Compound  Space group  System  Functional  Remark  Formation energy [eV]
MgRh6Si4  P-6m2  neutral rhodium monovacancy (V(Rh)) (4-fold site), 33-atom host supercell, chemical potentials taken from the elemental phases  HSE  doubtful: it includes the strain energy of another functional's geometry  2.2
RhPtAl2  Cmmm  neutral aluminum monovacancy (V(Al)), 32-atom host supercell, chemical potentials taken from the elemental phases  r²SCAN  -  1.8
NaAuSe2  P21/c  neutral interstitial oxygen (O(i)), 32-atom host supercell, chemical potentials taken from the elemental phases  HSE  doubtful: it includes the strain energy of another functional's geometry  -0.6
Tl5Te2Br  I4/mcm  neutral thallium monovacancy (V(Tl)) (12-fold site), 32-atom host supercell, chemical potentials taken from the elemental phases  r2SCAN+rVV10  doubtful: a label or description may not fit the structure that was computed  1.1
V3Mo5N8  P2/m  neutral N vacancy (site 3 of 4), 32-atom cell, from the pure elements  GGA-PBEsol  -  2.8
Ge7Si  P21/m  neutral silicon monovacancy (V(Si)), germanium-rich, 64 atoms/cell  r²SCAN  -  2.9
SrAlSi2  P-3m1  neutral interstitial hydrogen (H(i)), 32-atom host supercell, chemical potentials taken from the elemental phases  r2SCAN+SOC  -  0.1
Ga3Al5P6As2  Pm  neutral As-on-P antisite (site 1 of 6), 32-atom cell, from the pure elements  mBEEF  doubtful: it includes the strain energy of another functional's geometry  0.2
Co3Sn7  Im-3m  neutral cobalt monovacancy (V(Co)), cobalt-rich, 40 atoms/cell  HSE  doubtful: it includes the strain energy of another functional's geometry  0.9
W₂VReS₈  Imm2, No. 44  neutral Re-on-S antisite defect (site 4 of 4), supercell size: 24 atoms, reference: pure elements  r2SCAN+rVV10  -  5.9
Mg2Hg5Te7  Cm  neutral tellurium monovacancy (V(Te)) (site 1 of 7), 42-atom host supercell, chemical potentials taken from the elemental phases  HSE  doubtful: it includes the strain energy of another functional's geometry  2.7
Hf5ZrN4O6  Cm  neutral hafnium monovacancy (V(Hf)) (site 3 of 5), 32-atom host supercell, chemical potentials taken from the elemental phases  GGA-PBEsol  -  13.5
Zr6CoAs2  P31m  neutral arsenic monovacancy (V(As)), 27-atom host supercell, chemical potentials taken from the elemental phases  SevenNet-l3i5 (machine-learned potential)  -  3.5
Ru4IrNiAl6  P4mm  neutral ruthenium monovacancy (V(Ru)) (site 3 of 4), 48-atom host supercell, chemical potentials taken from the elemental phases  MS0  doubtful: it includes the strain energy of another functional's geometry  1.9
Cd5Hg3Se6Te2  P1  neutral Hg interstitial, 32-atom cell, from the pure elements  GGA-PBEsol  -  1.6
Sc4AuZnGa2  R-3m  neutral scandium on the gold site (Sc(Au)), 32-atom host supercell, chemical potentials taken from the elemental phases  r²SCAN  -  2.1
Zn5SSe3Te  Cm  neutral Te-on-Se antisite (site 2 of 3), 30-atom cell, from the pure elements  r2SCAN+SOC  doubtful: it includes the strain energy of another functional's geometry  0.7
Sc7GaN8  C2/m  neutral scandium monovacancy (V(Sc)) (site 2 of 4), 32-atom host supercell, chemical potentials taken from the elemental phases  GGA-PBEsol  doubtful  9.6
InGaF6  P-31c  neutral H interstitial, 48-atom cell, from the pure elements  PET-OMat-S (machine-learned potential)  -  0.1
BaIn4Sb2  C2/m  neutral antimony self-interstitial (Sb(i)), 28-atom host supercell, chemical potentials taken from the elemental phases  PET-OMAD-S (machine-learned potential)  -  0.5
Pd9CuIn2  P4/mmm  neutral In vacancy, 24-atom cell, from the pure elements  PET-OMat-S (machine-learned potential)  -  3.1
Cu2ZnI4  I-42m  neutral iodine monovacancy (V(I)), 35-atom host supercell, chemical potentials taken from the elemental phases  HSE  doubtful: it includes the strain energy of another functional's geometry  3.0
CrIr3  Pmmn  neutral iridium monovacancy (V(Ir)) (site 2 of 2), chromium-rich, 32 atoms/cell  PET-OMat-S (machine-learned potential)  -  2.2
In6GaTe4Se3  Cm  neutral In vacancy (site 5 of 6), 42-atom cell, from the pure elements  MS-PBEl  doubtful: it includes the strain energy of another functional's geometry  0.1
ZnSnO3  Pnc2  neutral oxygen monovacancy (V(O)) (site 2 of 4), 40-atom host supercell, chemical potentials taken from the elemental phases  GGA-PBEsol  -  3.3
Hf4IrZn3  Pmmm  neutral hafnium monovacancy (V(Hf)) (next to 6 Hf, 2 Ir and 6 Zn), 32-atom host supercell, chemical potentials taken from the elemental phases  PET-MAD-S 1.6 (machine-learned potential)  -  1.2
Zr4NiCu  I422  neutral zirconium on the nickel site (Zr(Ni)), 24-atom host supercell, chemical potentials taken from the elemental phases  r²SCAN  -  1.9
Mo2Ir3Co3  Pm  neutral iridium on the cobalt site (Ir(Co)) (site 1 of 3), 32-atom host supercell, chemical potentials taken from the elemental phases  r2SCAN+rVV10  doubtful: it includes the strain energy of another functional's geometry  -0.6
ScInAl6N8  P3m1  neutral Sc-on-In antisite, 64-atom cell, from the pure elements  SevenNet-l3i5 (machine-learned potential)  -  -4.0
SrPb2F6  Immm  neutral strontium self-interstitial (Sr(i)), 36-atom host supercell, chemical potentials taken from the elemental phases  SevenNet-l3i5 (machine-learned potential)  -  -0.7
Mg2CdZnO4  Pm  neutral Mg-on-Cd antisite (site 2 of 2), 32-atom cell, from the pure elements  WC  doubtful: it includes the strain energy of another functional's geometry  -3.5
PdNi3Ga3Al  R3  neutral gallium on the palladium site (Ga(Pd)), 32-atom host supercell, chemical potentials taken from the elemental phases  PET-OMat-S (machine-learned potential)  -  1.7